First-principles data

r²SCAN+rVV10 predicts that a free-standing HfO$_{2}$ slab (parent phase: polar orthorhombic Pca21, orientation: (011), cation layers: 8) (polar c axis, +3% in-plane biaxial strain, unpassivated, face labels refer to the polarization before relaxation) (remark: not checked against measurements; the film left that phase as it relaxed, and what it became depends on the search) has a mean bond length in cation layer 1 (counted from the polarization's positive face) of 2.113 Å, a mean bond length in cation layer 2 (counted from the polarization's positive face) of 2.129 Å, a mean bond length in cation layer 3 (counted from the polarization's positive face) of 2.104 Å, a mean bond length in cation layer 4 (counted from the polarization's positive face) of 2.112 Å, a mean bond length in cation layer 5 (counted from the polarization's positive face) of 2.112 Å and a mean bond length in cation layer 6 (counted from the polarization's positive face) of 2.104 Å. r²SCAN+rVV10 predicts that a free-standing (110) film of 12 cation layers cut from monoclinic (P21/c) Hf0.5Zr0.5O2 (Hf and Zr in alternate planes, bare) (remark: not checked against measurements) has a mean bond length in cation layer 1 (counted from the face with the higher vacuum level) of 2.070 Å, a mean bond length in cation layer 2 (counted from the face with the higher vacuum level) of 2.129 Å, a mean bond length in cation layer 3 (counted from the face with the higher vacuum level) of 2.126 Å, a mean bond length in cation layer 4 (counted from the face with the higher vacuum level) of 2.132 Å, a mean bond length in cation layer 5 (counted from the face with the higher vacuum level) of 2.133 Å and a mean bond length in cation layer 6 (counted from the face with the higher vacuum level) of 2.133 Å. r²SCAN+rVV10 gives an isolated slab with 8 metal-atom layers built from bulk P21/c ZrO$_{2}$ in the (011) orientation (1 × (O → 2 F) per face per cell, cell area 38 Å²) (remark: not checked against measurements) a mean bond length in cation layer 1 (counted from the surface, mean of both faces) of 2.087 Å, a mean bond length in cation layer 2 (counted from the surface, mean of both faces) of 2.138 Å, a mean bond length in cation layer 3 (counted from the surface, mean of both faces) of 2.139 Å and a mean bond length in cation layer 4 (counted from the surface, mean of both faces) of 2.140 Å.